{"compound": "Ta2VO6", "space_group": "P42/mnm", "system": "(100) surface, 9.5 Å film", "method": "DFT-HSE06", "remark": "not the ground state", "theoretical band gap Eg [eV]": 1.40}
{"compound": "Ta3AsP2", "space_group": "P-6m2", "system": "(11-20) surface, 5.0 Å film", "method": "HISS", "theoretical band gap Eg [eV]": 0.00}
{"compound": "Ta₉Nb₂", "space_group": "C2/m, #12", "system": "(110) surface plane, film thickness 8.9 Å", "method": "DFT-HSE06", "theoretical band gap Eg [eV]": 0.00}
{"compound": "BaSiO₃", "space_group": "R3̄m, #166", "method": "DD-PBE0", "theoretical band gap Eg [eV]": 6.09}
{"compound": "V₃W₃N₄", "space_group": "P4mm, #99", "system": "(110) surface plane, film thickness 4.1 Å", "method": "DFT-HSE06", "theoretical band gap Eg [eV]": 0.00}
{"compound": "Ag₂PdO₂", "space_group": "C2/m, #12", "system": "(110) surface plane, film thickness 8.5 Å", "method": "DFT-HSE06", "theoretical band gap Eg [eV]": 1.08}
{"compound": "ZrVCu₂Ga₄", "space_group": "P4mm, #99", "method": "DFT-HSE06", "theoretical band gap Eg [eV]": 0.00}
{"compound": "GaAl4P4As", "space_group": "Cm", "system": "(010) surface, 3.9 Å film", "method": "DFT-HSE06", "theoretical band gap Eg [eV]": 2.88}
{"compound": "GaSBr", "space_group": "Pmn2₁, #31", "system": "ultrathin sheet, 1 ML", "method": "HISS+SOC", "theoretical band gap Eg [eV]": 4.24}
{"compound": "ordered Ca₃Sn₀.₅Ge₀.₅O", "space_group": "Pmma, #51", "method": "DFT-r2SCAN", "theoretical band gap Eg [eV]": 0.18}
{"compound": "WRu₄Al₃", "space_group": "I4/mmm, #139", "system": "(100) surface plane, film thickness 6.4 Å", "method": "PBEsol+DMFT", "theoretical band gap Eg [eV]": 0.00}
{"compound": "SiS2", "system": "(010) film, about 12 Å thick, with Te for the outermost S", "method": "WC", "theoretical band gap Eg [eV]": 1.82}
{"compound": "ErPt", "space_group": "Pnma", "method": "HSEsol", "theoretical band gap Eg [eV]": 0.00}
{"compound": "Zr5Cu2Al", "space_group": "I4/mmm", "method": "DFT-HSE06", "theoretical band gap Eg [eV]": 0.00}
{"compound": "Pt2NiAg", "system": "(11-20) film, about 8 Å thick, with Au for the outermost Ag", "method": "DFT-HSE06", "theoretical band gap Eg [eV]": 0.00}
{"compound": "TaWCo₄", "space_group": "P6₃mc, #186", "method": "PBEsol+DMFT", "theoretical band gap Eg [eV]": 0.00}